First-principles data

With DFT (r2SCAN), we obtain for hexagonal SiC (4H, P6₃mc) with 1.0×10²¹ As atoms/cm³ occupying 2.08% of the C positions (periodic array of neutral dopants, site beside 4 Si (hexagonal), at the undoped r2SCAN lattice, site symmetry 3m, no spin-orbit coupling) (remark: not checked against measurements; another form is close in energy, and other methods may prefer it) a dopant-induced shift of the lowest CBM sublevel of -0.323 eV, a spectral weight of the lowest level of the split conduction band edge of 26 %, a shift with doping of the next-to-lowest level of the split conduction band minimum (CBM) of -0.007 eV and a spectral weight of the second-lowest level of the split conduction band edge of 72 %.